First-principles data

According to r²SCAN+rVV10, a freestanding sheet of brucite-type H2NiO2 (N = 2 layers) has a m_h* (harmonic average over directions) of 1.116 m_0 and a largest local magnetic moment (spin contribution) of 1.686 μB. At the LDA level, SnPtS4 [C2/m] (remark: doubtful: the gap is so narrow that the bands may be inverted) shows a m_h* (harmonic average over directions) of 0.438 m_0. At the optB88-vdW level, InAlO3 [R3c] (remark: doubtful) shows a m_h* (harmonic average over directions) of 2.960 m_0. According to PBEsol, Al6As5P [Cm] has a m_h* (harmonic average over directions) of 0.252 m_0 and an enthalpy of mixing ΔH_mix from the F-43m end members AlP and AlAs of 2.538 meV atom⁻¹.